{"formula": "ordered Si0.5Ge2.5N4", "sg": "#6", "case": "+0.8% (001) biaxial strain", "xc": "r2SCAN", "volume [Å³ per atom]": 12.1}
{"formula": "CuAu-ordered Ga0.5Al0.5N", "xc": "PBEsol", "lowest optical phonon at the zone centre (negative if imaginary) [cm⁻¹]": 251.5}
{"formula": "MnFe3", "sg": "C2/m", "xc": "PBE", "calculated band gap [eV]": 0.00}
{"formula": "InGa5As5Sb", "sg": "#156", "case": "using the InGa5P5Sb cell parameters", "xc": "LDA", "mean distance to the nearest neighbour [Å]": 2.388, "mean distance from the As site to its 4 nearest neighbours [Å]": 2.405}
{"formula": "Ni2CN", "sg": "#123", "xc": "r2SCAN", "density of states within about 0.2 eV of the Fermi level [states/eV per atom]": 0.743, "mean Fermi velocity [10⁵ m/s]": 3.725}
{"formula": "Hf5AlSiC3", "sg": "R3m", "case": "+2% biaxial strain in the (0001) plane", "xc": "PBEsol", "strain normal to the (0001) plane [%]": -1.222}
{"formula": "LiSiVO5", "sg": "#11", "xc": "r2SCAN", "magnetic moment [μB per atom]": 0.00}
{"formula": "ZrSiO4", "sg": "#216", "xc": "PBE", "lowest optical phonon at the zone centre (negative if imaginary) [cm⁻¹]": 43.25}
{"formula": "SrAl2HfO6", "sg": "P4/mmm", "xc": "MACE-MPA-0 (machine-learned potential)", "remark": "without LO-TO splitting", "highest zone-center phonon [cm⁻¹]": 827}
{"formula": "ordered Sn0.25Si0.75", "sg": "#156", "xc": "LDA", "remark": "without LO-TO splitting", "highest zone-center phonon [cm⁻¹]": 468}
{"formula": "MoAl2", "sg": "#139", "xc": "MACE-MPA-0 (machine-learned potential)", "volume [Å³ per atom]": 15.1}
{"formula": "ZrHfO4", "sg": "P-4m2", "xc": "LAK", "calculated band gap [eV]": 4.99}
{"formula": "Ge3Si3C2", "sg": "P3m1", "xc": "PET-OMat-S (machine-learned potential)", "formation energy [eV per atom]": 0.44}
{"formula": "TiIrCoAl", "sg": "#99", "xc": "PBE", "volume [Å³ per atom]": 13.5}
{"formula": "MgCdSn2O6", "sg": "#146", "case": "-1% (0001) biaxial strain", "xc": "MACE-MPA-0 (machine-learned potential)", "volume [Å³ per atom]": 12.4}
{"formula": "TiPdAgAl", "sg": "F-43m", "xc": "PBEsol", "volume [Å³ per atom]": 15.3}